DFT results

| Crystal | Symmetry | Case | Method | Result |
|---|---|---|---|---|
| orthorhombic RePd5 | Cmmm | +1.2% biaxial strain in the (001) plane | r²SCAN | d_max from Pd to its first coordination shell 2.920 Å; lattice strain Δd/d0 of the (001) planes -1.361 % |
| orthorhombic Y2Pt3Pd3 | Pmmm | +1% biaxial strain in the (001) plane | r²SCAN | d_max from Pd to its first coordination shell 2.914 Å; lattice strain Δd/d0 of the (001) planes -1.250 % |
| monoclinic Pd3Co2In2 | C2/m | -3% biaxial strain in the (100) plane | GGA-PBEsol | d_max from Pd to its first coordination shell 2.965 Å; lattice strain Δd/d0 of the (100) planes 4.114 % |
| orthorhombic PdGe | - | at 2.5 GPa | r²SCAN | d_max from Pd to its first coordination shell 2.964 Å; volumetric change -1.710 % |
| NiPd4In | Cmmm | at 1.5 GPa | r²SCAN | d_max from Pd to its first coordination shell 2.824 Å; volumetric change -0.888 % |
| triclinic Mg2Ag3PdAl4 | P1 | +0.8% uniaxial strain along [100] | r²SCAN | d_max from Pd to its first coordination shell 3.055 Å; average transverse strain -0.255 % |
| triclinic C6H12N2PdS4 | P-1 | - | HSE06+D3 | d_max from Pd to its first coordination shell 2.328 Å |
| monoclinic Pd3Se4 | C2/m | -1.5% uniaxial strain along [100] | r²SCAN | d_max from Pd to its first coordination shell 2.926 Å |
| orthorhombic Mg3PdAu5Zn3 | Imm2 | +1.5% uniaxial strain along [100] | r²SCAN | d_max from Pd to its first coordination shell 2.758 Å; average transverse strain -0.584 % |
| orthorhombic PdNi2B | Cmcm | -1% biaxial strain in the (001) plane | r²SCAN | d_max from Pd to its first coordination shell 2.667 Å; lattice strain Δd/d0 of the (001) planes 1.494 % |
| orthorhombic Pd5AuBi4 | Immm | - | r²SCAN | d_max from Pd to its first coordination shell 2.934 Å |
| orthorhombic Fe2CoPd | Cmmm | +0.5% biaxial strain in the (001) plane | GGA-PBEsol | d_max from Pd to its first coordination shell 3.186 Å; lattice strain Δd/d0 of the (001) planes -0.436 % |
| PdPtSe2O6 | P-1 | -2% uniaxial strain along [001] | r2SCAN+rVV10 | d_max from Pd to its first coordination shell 2.022 Å |
| orthorhombic Nb2V2PdIn | Cmm2 | -0.8% uniaxial strain along [010] | r²SCAN | d_max from Pd to its first coordination shell 3.378 Å; average transverse strain 0.235 % |
| monoclinic RePd6Au2 | C2/m | +1% biaxial strain in the (010) plane | r²SCAN | d_max from Pd to its first coordination shell 2.969 Å; lattice strain Δd/d0 of the (010) planes -1.405 % |
| monoclinic Zr3PdSi3 | C2/m | +3% biaxial strain in the (001) plane | r²SCAN | d_max from Pd to its first coordination shell 2.514 Å; lattice strain Δd/d0 of the (001) planes -2.107 % |
| PdNiGe2 | P21/m | -1.2% uniaxial strain along [001] | r²SCAN | d_max from Pd to its first coordination shell 2.928 Å; average transverse strain 0.424 % |
| orthorhombic Ba2RhPdSn4 | Amm2 | -3% biaxial strain in the (100) plane | r²SCAN | d_max from Pd to its first coordination shell 2.804 Å; lattice strain Δd/d0 of the (100) planes 3.326 % |